DFT results

Compound & Symmetry & System & Functional & Remark & Result \\
\hline
Au$_5$Fe$_3$ & P2/m & fixed Fe$_3$Ir$_5$ cell & PBEsol & doubtful & nearest-neighbor distance averaged over all atoms 2.564 Å; Au-site bond length averaged over the 12 nearest neighbours 2.644 Å \\
BaCd$_5$Ir$_2$ & Immm & fixed BaIr$_2$In$_5$ cell & r2SCAN & - & nearest-neighbor distance averaged over all atoms 2.808 Å; first-shell ⟨d⟩ at the Cd site 2.738 Å \\